Simulation summary

[r2SCAN+U+rVV10] H3MnO4Tl (C2): highest magnetic moment on any atom = 2.57 μ_B, Js = 0.00 T, FM stabilisation energy against the most favourable competing order = -1 meV per magnetic atom